Calculated properties

compound  system  functional  remark  energy of reactive adsorption from the gas phase, negative for exothermic adsorption [eV]
trifluoroacetylacetone (enol) adsorbed on bare monoclinic ZrO2(-111)  coverage 0.75 per nm², reacted: split into C5H4O2F3 (on Zr) and H (on O), 1 O-H bond opened  RPBE-D3//r2SCAN+rVV10  not checked against measurements; other products may be lower  -2.07
SiH₃(NiPr₂) adsorbate on dimerized Si₀.₅Ge₀.₅(100), 2×1 reconstruction, every dimer atom carrying exactly one Cl  coverage 0.82 per nm², reacted: split into SiC6H16NCl (with Cl from the surface, unbound) and H (on Ge), 1 Si-H bond opened  RPBE-D3//r2SCAN+rVV10  not checked against measurements; one random arrangement of the alloy; other products may be lower  -0.89
HfCp(NMe2)3 adsorbed on fluorinated rutile SnO2(110), with 4.7 terminal F and 4.7 bridging F per nm²  coverage 0.78 per nm², reacted: its Hf on 2 F, rearranged, and in the adsorbate 5 Hf-C bonds opened and 1 C-N bond formed  RPBE-D3//r2SCAN+rVV10  not checked against measurements; electrons probably enter the slab's conduction band, so it's sensitive to the cell and method; depends on the slab's thickness; other products may be lower  -3.55
W(CO)₆/aminated m-HfO₂(001) (3.8 μ-NH₂ and 3.8 μ-OH per nm²)  coverage 0.95 per nm², reacted: WC6H2NO6 (with NH2 from the surface, on Hf)  HSE06-D3//r2SCAN+rVV10  not checked against measurements; the surface is metastable, as it has a lower form; other products may be lower  -1.12
ZnEt2 adsorbed on β-Si3N4(0001) with 6.0 Cl and 6.0 NH per nm²  coverage 0.67 per nm², reacted: split into ZnC2H5Cl (with Cl from the surface, unbound) and C2H5 (on Si), 1 Zn-C bond opened  ωB97M-V//r2SCAN+rVV10  not checked against measurements; other products may be lower  -1.25
ZrCp(NMe2)3 adsorbed on Ge(100)-(2×1), with one H on each dimer atom  coverage 0.78 per nm², reacted: ZrC11H24N3 (with H from the surface, on Ge)  rev-vdW-DF2//r2SCAN+rVV10  not checked against measurements; other products may be lower  -0.92
HBr adsorbed on GaN(0001), with three F for every four top Ga atoms  coverage 0.95 per nm², reacted: split into Br (on Ga) and H (on F), 1 Br-H bond opened  RPBE-D3//r2SCAN+rVV10  not checked against measurements; the slab has an unscreened polarization field  -1.48
Sn(NMe2)4 adsorbed on Si(100)-(2×1), with one F on each dimer atom  coverage 0.85 per nm², reacted: split into SnC6H18N3F (with F from the surface, unbound) and C2H6N (on Si), 1 Sn-N bond opened  ωB97M-V//r2SCAN+rVV10  not checked against measurements; other products may be lower  -1.53
WCl₅ adsorbed on low-cristobalite SiO₂(101) with a surface Si–CH₃ density of 4.9 nm⁻²  coverage 0.61 per nm², reacted: split into WCH3Cl4 (with CH3 from the surface, unbound) and Cl (on Si), 1 W-Cl bond opened  r2SCAN+rVV10  not checked against measurements; other products may be lower  -0.45
BF3 adsorbed on bare Ti(0001)  coverage 0.84 per nm², reacted: split into BF2 (on Ti) and F (on Ti), 1 B-F bond opened  vdW-DF2  the same calculation in r2SCAN+rVV10 missed its lab check; other products may be lower  -2.33
SiMe3Cl adsorbed on hydroxylated α-Al2O3(0001), with 5.1 terminal OH and 5.1 bridging OH per nm²  coverage 0.73 per nm², reacted: split into SiC3H9 (on O) and Cl (on Al), 1 Si-Cl bond opened  RPBE-D3//r2SCAN+rVV10  not checked against measurements; other products may be lower  -1.33
SiH₂I₂ adsorbed on fluorinated bixbyite Y₂O₃(111) with 3.1 bridging F per nm²  coverage 0.52 per nm², reacted: split into SiH2I (on O and Y) and I (on Y), 1 I-Si bond opened  r2SCAN+rVV10  not checked against measurements; other products may be lower  -3.36
GeH₄ adsorbed on fluorinated bixbyite In₂O₃(111) with 3.4 bridging F per nm²  coverage 0.56 per nm², reacted: split into GeH3 (on O) and H (on O), 1 Ge-H bond opened  r2SCAN+rVV10  not checked against measurements; electrons probably enter the slab's conduction band, so it's sensitive to the cell and method; other products may be lower  -0.58